Mn11NiO16 (space group P2) / PBE+U / heat of formation -1.98 eV/atom
In2GaAlSe6 (space group R3) / SevenNet-0 (machine-learned potential) / heat of formation -0.50 eV/atom
MnHfO3 (space group R-3) / DFT-PBEsol (remark: doubtful: it includes the strain energy of another functional's geometry) / heat of formation -2.54 eV/atom
MoVS2Se2 (space group P3m1) / PBE+D3(BJ) / heat of formation -0.85 eV/atom
FeAl2B6 (space group R-3m) / DFT-PBE / heat of formation -0.07 eV/atom
BiTaS2Se2 (space group P3m1) / PBE+D3(BJ) / heat of formation -0.43 eV/atom
PtIr2NiSi4 (space group Pm) / DFT (LDA) (remark: doubtful: it includes the strain energy of another functional's geometry) / heat of formation -0.68 eV/atom
ZrTiC2 (space group P4/mmm) / DFT (LDA) / heat of formation -0.84 eV/atom
cubic Na3SbS4 / DFT-r2SCAN / heat of formation -0.95 eV/atom
In2GaScN4 (space group Pm) / DFT (LDA) (remark: doubtful: it includes the strain energy of another functional's geometry) / heat of formation -0.75 eV/atom
Al2PAs (space group R3m) / DFT-PBE / heat of formation -0.55 eV/atom
PdNiS2 (space group Pmm2) / DFT-r2SCAN (remark: doubtful: it includes the strain energy of another functional's geometry) / heat of formation -0.45 eV/atom
Sc6InAlN8 (space group Pmmm) / DFT-PBE / heat of formation -1.48 eV/atom
Co2Cu (space group I4/mcm) / MACE-MPA-0 (machine-learned potential) / heat of formation 0.39 eV/atom
AgCuSn2 (space group P-6m2) / DFT-PBEsol / heat of formation -0.03 eV/atom
antipolar orthorhombic HfO2 / MACE-MPA-0+D3(BJ) (machine-learned potential) / heat of formation -3.79 eV/atom; vs experimental value: HfO2 (monoclinic, P21/c): formation enthalpy -1144.7 kJ/mol (298 K)
MgB2Br8 (space group P-3m1) / DFT-r2SCAN (remark: doubtful: it includes the strain energy of another functional's geometry) / heat of formation -0.79 eV/atom
ScYN2 (space group C2/m) / PET-OMAD-S (machine-learned potential) / heat of formation -1.93 eV/atom
SiSn (space group Fm-3m) / DFT-PBEsol / heat of formation 0.26 eV/atom
NiPtCo (space group P3m1) / DFT-PBEsol (remark: not the ground state; doubtful) / heat of formation 0.03 eV/atom
Li2TaAsO6 (space group R-3) / DFT-PBEsol / heat of formation -2.19 eV/atom
GaInPAs (space group R3m) / DFT-r2SCAN / heat of formation -0.37 eV/atom
W3MoSe4Te4 (space group Cm) / optB88-vdW (remark: doubtful: it includes the strain energy of another functional's geometry) / heat of formation -0.25 eV/atom
SnWO5 (space group Pmn21) / DFT-PBE (remark: doubtful: it includes the strain energy of another functional's geometry) / heat of formation -1.78 eV/atom